Computed values

When F_O in Rb4ThO4 [C2/m] is calculated with a hydrogen-like model (on r²SCAN's band mass) (remark: a hydrogen-like estimate), the depth of the impurity donor level below the bottom of the conduction band is 0.08 eV and the depth of the deepest CTL from the closest band edge is 0.08 eV.